Simulation summary

compound & space group & case & theory & atomic volume [Å³ per atom] \\
\hline
NbW$_{2}$MoSe$_{8}$ & Imm2, No. 44 & P = 3 GPa & GFN1-xTB (tight binding) & 17.8 \\
Ba2InSbO6 & P4/mmm & - & PBEsol & 14.3 \\